{"formula": "WAlSe4", "sg": "C2/m, #12", "xc": "r2SCAN", "lowest optical phonon at the zone centre (negative if imaginary) [cm⁻¹]": 56.46}
{"formula": "CuNbGe", "sg": "I4/mmm, #139", "xc": "PBEsol", "lowest optical phonon at the zone centre (negative if imaginary) [cm⁻¹]": 112.0, "resistivity from phonons at 300 K (in the basal plane) [μΩ cm]": 22.51, "resistivity from phonons at 300 K (along c) [μΩ cm]": 24.76, "electron-phonon coupling constant λ": 0.213, "electrons' mean free path at 300 K [nm]": 12.04}
{"formula": "MoCu3Al2", "sg": "P4/mmm, #123", "xc": "PET-OMat-S (machine-learned potential)", "lowest optical phonon at the zone centre (negative if imaginary) [cm⁻¹]": 107.0}
{"formula": "RuCo8", "sg": "I4/mmm, #139", "xc": "PBEsol", "lowest optical phonon at the zone centre (negative if imaginary) [cm⁻¹]": 155.2}